[hybrid DFT (HSE06)] Zr4Ta2C5 (C2/m), S substituting for C (site 2 of 3), 1 in 15: substitution energy = -0.05 eV